Computed values

formula  space group  theory  remark  energy of mixing from WMoO6 and TeMoO6 in the P4mm structure [meV/atom]
WTeMo2O12  I4mm  rSCAN  doubtful: it includes the strain energy of another functional's geometry  4.302